formula; space group; theory; result
TiWN2; P4/mmm; r2SCAN; volume 9.8 Å³ per atom
HgInSbTe; P3m1; r2SCAN; magnetic moment 0.00 μB per atom
(103) YPt2Be2 surface; I4/mmm; LDA; surface energy 1.96 J/m²
Sc3BiN; Pm-3m; PBEsol; magnetic moment 0.00 μB per atom